BaCdGeS4 (space group Fdd2, orthorhombic); r2SCAN, of the electrons alone, at long wavelengths; birefringence 0.199; refractive index 2.197
Li2W2O7 (space group C2); r2SCANh, of the electrons alone, at long wavelengths; birefringence 0.246; refractive index 1.980
TiSnO3 (space group R3m, rhombohedral); HSE06, of the electrons alone, at long wavelengths; birefringence 0.254; refractive index 2.481
CaFe2O4-type BaGd2O4; HSE06, on the structure from r2SCAN, of the electrons alone, at long wavelengths; birefringence 0.037; refractive index 1.987
Sc2Si2O7 (space group P21/c); r2SCAN, of the electrons alone, at long wavelengths; birefringence 0.061; refractive index 1.835; vs measured: Sc2Si2O7 (thortveitite, C2/m): refractive index = 1.756 (single crystal, at 589 nm, least principal value)
NdSbSe (space group Pnma, orthorhombic); r2SCAN, of the electrons alone, at long wavelengths; birefringence 0.513; refractive index 3.772
BeHgSi2As4 (space group I-4, tetragonal); HSEsol, of the electrons alone, at long wavelengths; birefringence 0.010; refractive index 3.358
LiGaAl3P3Se2 (space group Cmc2_1, orthorhombic); r2SCANh, of the electrons alone, at long wavelengths; birefringence 0.162; refractive index 2.478
BAsO3 (space group Pna2_1, orthorhombic); r2SCAN, of the electrons alone, at long wavelengths; birefringence 0.173; refractive index 1.632
Ta9VO25 (space group I-4, tetragonal); r2SCAN+U, of the electrons alone, at long wavelengths; birefringence 0.085; refractive index 2.174
LaNF2 (space group Immm, orthorhombic); r2SCANh, of the electrons alone, at long wavelengths; birefringence 0.270; refractive index 1.539
NaGaTe2 (space group Pna2_1, orthorhombic); r2SCAN, of the electrons alone, at long wavelengths; birefringence 0.029; refractive index 2.450